La4Ir4NiPd [C2/m] was studied in SevenNet-0 (machine-learned potential), where its shear modulus (VRH average) equals 16.90 GPa, its isotropic Young's modulus in the Voigt–Reuss–Hill (VRH) scheme equals 47.81 GPa, its highest zone-center phonon frequency of the computed cell equals 224.9 cm-1, its energy relative to the composition-weighted average of La₂Ir₂Ni and La₂Ir₂Pd in their Immm forms equals 2.711 meV/atom, its Poisson's ratio (Voigt–Reuss–Hill average) equals 0.414 and its polycrystalline longitudinal elastic wave velocity v_l equals 3.211 km s⁻¹.
Within PET-OMat-S (machine-learned potential), MgHg2ZnTe3S [Cm] is found to have a shear modulus (VRH average) of 15.72 GPa, an isotropic Young's modulus in the Voigt–Reuss–Hill (VRH) scheme of 41.57 GPa, a highest zone-center phonon frequency of the computed cell of 303.8 cm-1, an energy relative to the composition-weighted average of MgHg₂ZnS₄ and MgHg₂ZnTe₄ in their I4̄2m forms of 14.57 meV/atom, a Poisson's ratio (Voigt–Reuss–Hill average) of 0.323 and a polycrystalline longitudinal elastic wave velocity v_l of 3.171 km s⁻¹.
NbMo₂Si₂ [P4/mbm] was studied in SevenNet-l3i5 (machine-learned potential), where its shear modulus (VRH average) equals 71.19 GPa, its isotropic Young's modulus in the Voigt–Reuss–Hill (VRH) scheme equals 192.2 GPa, its stiffness matrix element C11 equals 294.3 GPa, its stiffness matrix element C12 equals 173.0 GPa, its stiffness matrix element C13 equals 180.2 GPa and its stiffness matrix element C33 equals 267.3 GPa.
GaZn₃Ca [I4mm] was studied in PET-OMat-S (machine-learned potential), where its shear modulus (VRH average) equals 19.83 GPa, its isotropic Young's modulus in the Voigt–Reuss–Hill (VRH) scheme equals 53.17 GPa, its stiffness matrix element C11 equals 79.62 GPa, its stiffness matrix element C12 equals 37.54 GPa, its stiffness matrix element C13 equals 47.37 GPa and its stiffness matrix element C33 equals 77.36 GPa.
Within MACE-MPA-0 (machine-learned potential), Cu₇Co [Fmmm] is found to have a shear modulus (VRH average) of 51.15 GPa, an isotropic Young's modulus in the Voigt–Reuss–Hill (VRH) scheme of 136.2 GPa, a highest zone-center phonon frequency of the computed cell of 241.7 cm-1, a Poisson's ratio (Voigt–Reuss–Hill average) of 0.331, a polycrystalline longitudinal elastic wave velocity v_l of 4.807 km s⁻¹ and a polycrystalline transverse sound velocity of 2.414 km s⁻¹.
Cs3F2Br [P-3m1] was studied in SevenNet-0+D3(BJ) (machine-learned potential), where its shear modulus (VRH average) equals 9.08 GPa, its isotropic Young's modulus in the Voigt–Reuss–Hill (VRH) scheme equals 23.23 GPa, its stiffness matrix element C11 equals 30.85 GPa, its stiffness matrix element C12 equals 12.34 GPa, its stiffness matrix element C13 equals 11.72 GPa and its stiffness matrix element C33 equals 25.20 GPa.
Cu₂RhSc [I4/mmm] was studied in PET-OMat-S (machine-learned potential), where its shear modulus (VRH average) equals 53.81 GPa, its isotropic Young's modulus in the Voigt–Reuss–Hill (VRH) scheme equals 142.3 GPa, its stiffness matrix element C11 equals 181.9 GPa, its stiffness matrix element C12 equals 125.4 GPa, its stiffness matrix element C13 equals 102.1 GPa and its stiffness matrix element C33 equals 178.2 GPa.
HgAcO₆I [P312] was studied in MACE-MPA-0 (machine-learned potential), where its shear modulus (VRH average) equals 32.64 GPa, its isotropic Young's modulus in the Voigt–Reuss–Hill (VRH) scheme equals 88.14 GPa, its stiffness matrix element C11 equals 163.7 GPa, its stiffness matrix element C12 equals 104.2 GPa, its stiffness matrix element C13 equals 70.29 GPa and its stiffness matrix element C33 equals 107.4 GPa.
ordered Hg₀.₆Zn₀.₄S [Imm2] was studied in PET-MAD-S 1.6 (machine-learned potential), where its shear modulus (VRH average) equals 19.17 GPa, its isotropic Young's modulus in the Voigt–Reuss–Hill (VRH) scheme equals 52.10 GPa, its Poisson's ratio (Voigt–Reuss–Hill average) equals 0.359, its polycrystalline longitudinal elastic wave velocity v_l equals 3.699 km s⁻¹, its polycrystalline transverse sound velocity equals 1.734 km s⁻¹ and its θ_D^el equals 203.6 K.
Within DFT-PBEsol, GaLiGeSeS₃ [P1] is found to have a shear modulus (VRH average) of 15.80 GPa, an isotropic Young's modulus in the Voigt–Reuss–Hill (VRH) scheme of 40.29 GPa, a Poisson's ratio (Voigt–Reuss–Hill average) of 0.275, a polycrystalline longitudinal elastic wave velocity v_l of 3.838 km s⁻¹ and a polycrystalline transverse sound velocity of 2.138 km s⁻¹.
Within MACE-MPA-0 (machine-learned potential), PtCa₂O₄ [Cmmm] is found to have a shear modulus (VRH average) of 47.82 GPa, an isotropic Young's modulus in the Voigt–Reuss–Hill (VRH) scheme of 123.1 GPa, a Poisson's ratio (Voigt–Reuss–Hill average) of 0.287, a polycrystalline longitudinal elastic wave velocity v_l of 5.393 km s⁻¹, a polycrystalline transverse sound velocity of 2.945 km s⁻¹ and a θ_D^el of 400.1 K.
Within DFT-HSE06, Zn₂SnPbTe₄ [C2/m] is found to have a shear modulus (VRH average) of 16.77 GPa, an isotropic Young's modulus in the Voigt–Reuss–Hill (VRH) scheme of 45.17 GPa, a Poisson's ratio (Voigt–Reuss–Hill average) of 0.346, a polycrystalline longitudinal elastic wave velocity v_l of 3.166 km s⁻¹, a polycrystalline transverse sound velocity of 1.535 km s⁻¹ and a θ_D^el of 168.7 K.